DFT results

According to PBEsol, V3Au2 (I4/mmm) has a softest optical mode frequency at q = 0 (negative if unstable) of 80.10 cm⁻¹.